DFT results

formula & space group & system & method & remark & substitution energy [eV] \\
\hline
Sc5Si2Bi & Fmmm & Zn substituting for Si, 1 in 8 & rev-vdW-DF2 & doubtful: it includes the strain energy of another functional's geometry & 1.13 \\
AlSb & F-43m & Cl substituting for Sb, 1 in 16 & LDA & doubtful: it includes the strain energy of another functional's geometry & 1.09 \\
W$_3$MoSSe$_7$ & No. 6 & $\mathrm{Bi_{Se}}$ (site 6 of 7), 1/14 substitution & LDA & doubtful: it includes the strain energy of another functional's geometry & 2.22 \\
Nb2V3Al & R-3m & W substituting for V, 1 in 12 & LDA & doubtful: it includes the strain energy of another functional's geometry & 0.02 \\